Calculated properties

formula, symmetry, case, theory, electron work function [eV]
V5Si4 (121) surface, Pnma, -, r2SCAN meta-GGA, 4.57
Cu4AgZn5, P4/mmm, (105) surface, r2SCAN meta-GGA, 4.76
FeZn2, Cmcm, (001) surface, r2SCAN meta-GGA, 4.62
B2 RuSc (110) surface, Pm-3m, -, r2SCAN+rVV10, 4.24